Computed values

Compound	Symmetry	Functional	Remark	Result
trigonal Mn2ScO6	No. 162	r²SCAN+U	-	ε_1 at 633 nm 5.5; absorptive part ε_2 of the complex permittivity for 633 nm light 1.3
rhombohedral Ba2Mg15Ag2	No. 166	DFT (r2SCAN)	-	imaginary part of the dielectric constant due to interband transitions at 3 eV 5.9; imaginary part of the dielectric constant due to interband transitions at 5 eV 1.5
tetragonal ZnInGa5	No. 123	DFT (r2SCAN)	-	cell volume per atom 19.4 A^3/atom
La6NTe5	C2/m	r²SCAN+rVV10	-	imaginary part of the dielectric constant due to interband transitions at 3 eV 4.6; imaginary part of the dielectric constant due to interband transitions at 5 eV 8.5
tetragonal Sr4AgAu	No. 123	DFT (r2SCAN)	-	cell volume per atom 38.3 A^3/atom
Sc6Cu5Ga	Cmmm	DFT (r2SCAN)	-	occupation n_4p per Ga atom 3.0; normalized first moment of the occupied Ga 4p projected density of states about E_F -2.26 eV
tetragonal LaOTeS2	No. 129	DFT (r2SCAN)	-	cell volume per atom 21.9 A^3/atom
tetragonal Zn2PdO4	No. 91	DFT (r2SCAN)	-	pressure coefficient of the band gap dE_g/dP 5.3 meV/GPa; calculated band-gap deformation potential dE_g/d ln V -0.94 eV; calculated logarithmic volume derivative of the minimum direct bandgap -1.26 eV; inverse volume compressibility 177 GPa
YAuS2	Pnma	DFT (r2SCAN)	-	r2SCAN band gap without spin-orbit coupling 2.40 eV
hexagonal MgPtAl	No. 189	DFT (r2SCAN)	metallic, and in good metals electrons carry most of the heat	bulk/shear modulus ratio 3.15; longitudinal elastic wave velocity (v_l) 4.57 km/s; transverse elastic wave velocity v_t 2.16 km/s; average sound velocity 2.43 km/s; Debye temp. 283 K; minimum lattice thermal conductivity κ_min 0.76 W/m-K
ZrFeSi	P4/nmm	DFT (r2SCAN)	-	T_Curie 890 K; T_MFA 1520 K; Curie-Weiss temperature θ_CW 1520 K; bandwidth of the spin-wave dispersion 638 meV
YScCSe	P-6m2	DFT (r2SCAN)	-	absorption cross section per unit volume of a small sphere in water from 400 to 700 nm 12 μm²/μm³; absorption cross section per unit volume of a small sphere in water from 700 to 1350 nm 2.5 μm²/μm³
orthorhombic Ca2Ir2Sn	No. 71	DFT (r2SCAN)	-	hyperbolic window width 0.00 eV; interband ε_2 averaged over 800–2500 nm 14
monoclinic CsVOBr4	No. 5	r²SCAN+rVV10	-	electron DOS effective mass 7.9 mₑ; 300 K effective density of conduction-band states N_C 5.6e+20 per cm³; energy separation between the two lowest conduction bands 1.38 eV; hole effective mass 2.7 mₑ; density-of-states mass m_d* for holes 5.6 mₑ; valence-band effective DOS at room temperature 3.4e+20 per cm³
orthorhombic Ag2PuS3	No. 71	hybrid DFT (HSE06)	-	calculated bandgap 0.00 eV
Mg3Zn7Ga2	R-3m	DFT (r2SCAN)	-	Fermi-level DOS projected onto Zn 3d orbitals (per eV per Zn atom) 0.010; Fermi-level DOS projected onto Ga 4s orbitals (per eV per Ga atom) 0.12; Fermi-level DOS projected onto Ga 4p orbitals (per eV per Ga atom) 0.29